{"compound": "AlMo3", "space_group": "No. 223", "system": "Bi diffusing by the vacancy mechanism, on the Mo sublattice, in a pair with one Mo vacancy", "method": "r2SCAN meta-GGA", "μ(Bi) at the transition state [Bohr magnetons]": 0, "relaxation volume at the saddle point [Å^3]": 9.6, "closest Bi-Mo contact in the saddle-point configuration [Å]": 2.62, "closest Bi-Al contact in the saddle-point configuration [Å]": 3.11}